Q: What does DFT-r2SCAN give for Sn<sub>2</sub>Fe<sub>4</sub>O<sub>9</sub>F<sub>2</sub> (C2/m, monoclinic)?
A: The calculated E<sub>CBM</sub> − E<sub>VBM</sub> over the mesh k-points only (may exceed the true E<sub>g</sub>, taken as 0 if below 0.1 eV) is 1.59 eV.

Q: What does PBE+U give for CoYRb<sub>4</sub>O<sub>5</sub> (Cmcm, orthorhombic)?
A: The calculated E<sub>CBM</sub> − E<sub>VBM</sub> over the mesh k-points only (may exceed the true E<sub>g</sub>, taken as 0 if below 0.1 eV) is 1.17 eV.

Task: estimate the DFT-PBE result for Co<sub>2</sub>LaAs<sub>4</sub> (Fddd, orthorhombic).
Answer: calculated E<sub>CBM</sub> − E<sub>VBM</sub> over the mesh k-points only (may exceed the true E<sub>g</sub>, taken as 0 if below 0.1 eV) 0.00 eV

Q: What does PBE+U give for VRbCsF<sub>7</sub> (Pmmn, orthorhombic)?
A: The calculated E<sub>CBM</sub> − E<sub>VBM</sub> over the mesh k-points only (may exceed the true E<sub>g</sub>, taken as 0 if below 0.1 eV) is 2.44 eV.

Task: estimate the DFT-PBE result for Mn<sub>2</sub>NbP<sub>12</sub> (C2/c, monoclinic).
Answer: calculated E<sub>CBM</sub> − E<sub>VBM</sub> over the mesh k-points only (may exceed the true E<sub>g</sub>, taken as 0 if below 0.1 eV) 0.00 eV

Task: estimate the DFT-r2SCAN result for SnMnCu<sub>2</sub>O<sub>4</sub> (Pmn2<sub>1</sub>, orthorhombic).
Answer: calculated E<sub>CBM</sub> − E<sub>VBM</sub> over the mesh k-points only (may exceed the true E<sub>g</sub>, taken as 0 if below 0.1 eV) 0.00 eV

Q: What does DFT-PBE give for hexagonal TmMn6Ge6 (P6/mmm) (remark: 4f levels left out)?
A: The calculated E<sub>CBM</sub> − E<sub>VBM</sub> over the mesh k-points only (may exceed the true E<sub>g</sub>, taken as 0 if below 0.1 eV) is 0.00 eV.

Task: estimate the PBE+U result for Rh<sub>6</sub>Fe<sub>2</sub>Eu<sub>3</sub>B<sub>6</sub> (Fmmm, orthorhombic).
Answer: calculated E<sub>CBM</sub> − E<sub>VBM</sub> over the mesh k-points only (may exceed the true E<sub>g</sub>, taken as 0 if below 0.1 eV) 0.00 eV

Task: estimate the DFT-r2SCAN result for FeCoBaF<sub>7</sub> (C2, monoclinic).
Answer: calculated E<sub>CBM</sub> − E<sub>VBM</sub> over the mesh k-points only (may exceed the true E<sub>g</sub>, taken as 0 if below 0.1 eV) 0.52 eV

Task: estimate the DFT-r2SCAN result for Ga<sub>2</sub>Zn<sub>2</sub>Mn<sub>2</sub>O<sub>7</sub> (P6<sub>3</sub>/mmc, hexagonal).
Answer: calculated E<sub>CBM</sub> − E<sub>VBM</sub> over the mesh k-points only (may exceed the true E<sub>g</sub>, taken as 0 if below 0.1 eV) 0.00 eV

Q: What does DFT-PBE give for TiCoNi2 (Amm2)?
A: The calculated E<sub>CBM</sub> − E<sub>VBM</sub> over the mesh k-points only (may exceed the true E<sub>g</sub>, taken as 0 if below 0.1 eV) is 0.00 eV.

Q: What does PBE+U give for V<sub>2</sub>CrRb<sub>3</sub>O<sub>8</sub> (P-3m1, trigonal)?
A: The calculated E<sub>CBM</sub> − E<sub>VBM</sub> over the mesh k-points only (may exceed the true E<sub>g</sub>, taken as 0 if below 0.1 eV) is 2.86 eV.

Q: What does PBE+U give for Zn<sub>4</sub>Ni<sub>3</sub>Co<sub>5</sub>Eu<sub>3</sub> (P6<sub>3</sub>mc, hexagonal)?
A: The calculated E<sub>CBM</sub> − E<sub>VBM</sub> over the mesh k-points only (may exceed the true E<sub>g</sub>, taken as 0 if below 0.1 eV) is 0.00 eV.

Task: estimate the DFT-PBE result for orthorhombic NdCo3Si2 (Imma) (remark: 4f levels left out).
Answer: calculated E<sub>CBM</sub> − E<sub>VBM</sub> over the mesh k-points only (may exceed the true E<sub>g</sub>, taken as 0 if below 0.1 eV) 0.00 eV

Task: estimate the DFT-r2SCAN result for Ga<sub>4</sub>Mn<sub>2</sub>O<sub>9</sub> (Pbam, orthorhombic).
Answer: calculated E<sub>CBM</sub> − E<sub>VBM</sub> over the mesh k-points only (may exceed the true E<sub>g</sub>, taken as 0 if below 0.1 eV) 0.91 eV

Task: estimate the PBE+U result for TbCo4Ni3O12 (Im-3) (remark: 4f levels left out).
Answer: calculated E<sub>CBM</sub> − E<sub>VBM</sub> over the mesh k-points only (may exceed the true E<sub>g</sub>, taken as 0 if below 0.1 eV) 0.00 eV

Task: estimate the DFT-PBE result for Co<sub>4</sub>SmHoP<sub>4</sub> (P4/mmm, tetragonal) (remark: 4f levels left out).
Answer: calculated E<sub>CBM</sub> − E<sub>VBM</sub> over the mesh k-points only (may exceed the true E<sub>g</sub>, taken as 0 if below 0.1 eV) 0.00 eV

Task: estimate the DFT-r2SCAN result for rhombohedral LiCoMn3O8 (R-3m).
Answer: calculated E<sub>CBM</sub> − E<sub>VBM</sub> over the mesh k-points only (may exceed the true E<sub>g</sub>, taken as 0 if below 0.1 eV) 1.63 eV

Task: estimate the PBE+U result for Fe<sub>7</sub>IrO<sub>12</sub> (C2/m, monoclinic).
Answer: calculated E<sub>CBM</sub> − E<sub>VBM</sub> over the mesh k-points only (may exceed the true E<sub>g</sub>, taken as 0 if below 0.1 eV) 0.00 eV

Task: estimate the PBE+U result for KLi2CrO3 (Pnma).
Answer: calculated E<sub>CBM</sub> − E<sub>VBM</sub> over the mesh k-points only (may exceed the true E<sub>g</sub>, taken as 0 if below 0.1 eV) 0.74 eV

Q: What does DFT-PBE give for GaNi<sub>2</sub>Fe<sub>3</sub>La (P6<sub>3</sub>/mmc, hexagonal)?
A: The calculated E<sub>CBM</sub> − E<sub>VBM</sub> over the mesh k-points only (may exceed the true E<sub>g</sub>, taken as 0 if below 0.1 eV) is 0.00 eV.

Q: What does DFT-PBE give for Ni<sub>2</sub>Mo<sub>3</sub>Si (Fd-3m, cubic)?
A: The calculated E<sub>CBM</sub> − E<sub>VBM</sub> over the mesh k-points only (may exceed the true E<sub>g</sub>, taken as 0 if below 0.1 eV) is 0.00 eV.

Q: What does DFT-PBE give for tetragonal TmCo4C4 (P4_2/n) (remark: 4f levels left out)?
A: The calculated E<sub>CBM</sub> − E<sub>VBM</sub> over the mesh k-points only (may exceed the true E<sub>g</sub>, taken as 0 if below 0.1 eV) is 0.00 eV.

Task: estimate the PBE+U result for Pb2MnNiO5 (Ima2).
Answer: calculated E<sub>CBM</sub> − E<sub>VBM</sub> over the mesh k-points only (may exceed the true E<sub>g</sub>, taken as 0 if below 0.1 eV) 0.00 eV

Q: What does PBE+U give for CoAg<sub>3</sub>Na<sub>3</sub>O<sub>4</sub> (P6<sub>3</sub>mc, hexagonal)?
A: The calculated E<sub>CBM</sub> − E<sub>VBM</sub> over the mesh k-points only (may exceed the true E<sub>g</sub>, taken as 0 if below 0.1 eV) is 0.00 eV.

Q: What does DFT-PBE give for MgCo4Ni2Si6 (Cmmm)?
A: The calculated E<sub>CBM</sub> − E<sub>VBM</sub> over the mesh k-points only (may exceed the true E<sub>g</sub>, taken as 0 if below 0.1 eV) is 0.00 eV.

Task: estimate the DFT-PBE result for Mn<sub>5</sub>Cr<sub>3</sub>Zr<sub>4</sub> (P6<sub>3</sub>/mmc, hexagonal).
Answer: calculated E<sub>CBM</sub> − E<sub>VBM</sub> over the mesh k-points only (may exceed the true E<sub>g</sub>, taken as 0 if below 0.1 eV) 0.00 eV

Task: estimate the PBE+U result for RhFe<sub>2</sub>O<sub>4</sub> (Fd-3m, cubic).
Answer: calculated E<sub>CBM</sub> − E<sub>VBM</sub> over the mesh k-points only (may exceed the true E<sub>g</sub>, taken as 0 if below 0.1 eV) 0.31 eV

Task: estimate the PBE+U result for Al<sub>4</sub>Ni<sub>3</sub>TmO<sub>12</sub> (Im-3, cubic) (remark: 4f levels left out).
Answer: calculated E<sub>CBM</sub> − E<sub>VBM</sub> over the mesh k-points only (may exceed the true E<sub>g</sub>, taken as 0 if below 0.1 eV) 1.30 eV

Task: estimate the DFT-PBE result for Mn<sub>12</sub>Sc<sub>2</sub>P<sub>7</sub> (P-6, hexagonal).
Answer: calculated E<sub>CBM</sub> − E<sub>VBM</sub> over the mesh k-points only (may exceed the true E<sub>g</sub>, taken as 0 if below 0.1 eV) 0.00 eV

Q: What does PBE+U give for Al<sub>3</sub>VSr<sub>2</sub>O<sub>8</sub> (P2<sub>1</sub>, monoclinic)?
A: The calculated E<sub>CBM</sub> − E<sub>VBM</sub> over the mesh k-points only (may exceed the true E<sub>g</sub>, taken as 0 if below 0.1 eV) is 2.23 eV.

Task: estimate the DFT-r2SCAN result for RuV<sub>3</sub>Ca<sub>4</sub>O<sub>12</sub> (I4/mmm, tetragonal).
Answer: calculated E<sub>CBM</sub> − E<sub>VBM</sub> over the mesh k-points only (may exceed the true E<sub>g</sub>, taken as 0 if below 0.1 eV) 0.00 eV